Simulation summary

* HfO2(-111) (monoclinic, hydroxylated, 2.3 terminal OH + 2.3 bridging OH + 2.3 H2O per nm²), reacted hexafluoroacetylacetone (enol) (split into C5HF6O2 (on Hf) and H (on O)), coverage 0.76 × 10¹⁴ cm⁻²: r2SCAN on r2SCAN+rVV10 geometries (remark: other products may be lower) adsorbate-induced vacuum level shift relative to the adsorbate-free surface 0.20 eV